Q: What does PBEsol give for TiVO4 [I41md, No. 109] (uniaxial [100] strain of +2%)?
A: The volume is 10.2 Å3/atom.

Task: estimate the PET-OMat-S (machine-learned potential) result for CoRhAl5 [R3m] (remark: without LO-TO splitting).
Answer: highest optical phonon frequency at Γ 366 cm⁻¹

Q: What does HSE06 give for Cs2PdHg2Cl8 [C2/m, No. 12] (using the Tl2PdHg2Cl8 cell parameters)?
A: The theoretical band-gap energy is 3.27 eV.

Q: What does vdW-DF2 give for BaAl2TiO6 [R-3, No. 148]?
A: The ΔH_f is -3.32 eV/atom.

Q: What does PBE give for HoNi9Si2 [I41/amd, No. 141] (remark: 4f levels left out)?
A: The theoretical k-mesh bandgap (can be wider than the actual bandgap, values under 0.1 eV given as 0) is 0.00 eV.

Task: estimate the MS1 result for CoNi2In3 [P-3m1, No. 164] (remark: doubtful: it includes the strain energy of another functional's geometry).
Answer: ΔH_f -0.07 eV/atom

Task: estimate the PBEsol result for Ru4Si3Ge [R3, No. 146].
Answer: lowest zone-center optical phonon frequency (negative if imaginary) 149.2 cm⁻¹

Task: estimate the PBEsol result for PbCoS2 [P4/nmm, No. 129] (AFM, alternating (110) planes).
Answer: volume 18.5 Å3/atom